Calculations on the reaction Ru(C2H5)Cp(CO)2* → RuCp(CO)2* + C2H5* on Ru(10-15) precovered with 8.9 O per nm² (surface cell area 1.69 nm²) with RPBE//rev-vdW-DF2 (remark: the layer rearranges into a higher form than its reference, and a lower one may exist; the layer has a lower arrangement that the search missed; the program warned about an electronic state; the search may have missed a lower arrangement of the layer) yield an activation barrier relative to the adsorbed reactant of 1.25 eV. Calculations on the reaction H2O* → OH* + H* on Mo(110) precovered with 8.9 Cl per nm² (1.12 nm² cell) with optB88-vdW//rev-vdW-DF2 (remark: the same calculation in rev-vdW-DF2 missed its lab check on clean surfaces' barriers; the barrier may be too high, as the path starts above the reactants' lowest state; the layer rearranges into a higher form than its reference, and a lower one may exist) yield an activation barrier relative to the adsorbed reactant of 1.10 eV and an apparent activation energy relative to the gas-phase reactant of 0.92 eV. With rev-vdW-DF2, we obtain for NH3* → NH2* + H* on Rh(211) precovered with 1.7 hfac nm⁻² (1.78 nm² cell, hfac: hexafluoroacetylacetonate) (remark: this method missed its lab check on clean surfaces' barriers; the layer has a lower arrangement that the search missed; the search may have missed a lower arrangement of the layer) an activation barrier relative to the adsorbed reactant of 1.16 eV and an activation barrier for the back reaction starting from separately adsorbed products of 1.14 eV. With optB88-vdW//rev-vdW-DF2, we obtain for the reaction Ir(C2H4)2(acac)* → Ir(C2H4)2* + acac* on Ir(111) precovered with 7.4 O per nm² (1.61 nm² cell, acac: acetylacetonate) (remark: the same calculation in rev-vdW-DF2 missed its lab check on clean surfaces' barriers) an activation barrier relative to the adsorbed reactant of 0.96 eV, an apparent activation energy relative to the gas-phase reactant of -0.70 eV and a ΔE_a,app (covered − clean), with gas-phase reference states of 1.32 eV.